Computed values

* SnCoGe (space group F-43m), (110) face, 6.2 Å thick film: optB88-vdW (remark: doubtful: the k-mesh, or the interpolation on it, may be too coarse) D(E) averaged from about 0.2 eV below to about 0.2 eV above EF 0.775 states/eV per atom
* LiBa2RuO6 (space group Fm-3m): DFT-r2SCAN D(E) averaged from about 0.2 eV below to about 0.2 eV above EF 0.441 states/eV per atom, near-EF spin polarization 90.37 %, maximum site-projected spin moment 0.607 μ_B